CsSmS2 (P6_3/mmc) by LDA (VWN) => N(E) within ~0.4 eV of EF 2.090 states/eV per atom, near-EF spin polarization 99.80 %, maximum atom-resolved spin moment 5.302 Bohr magnetons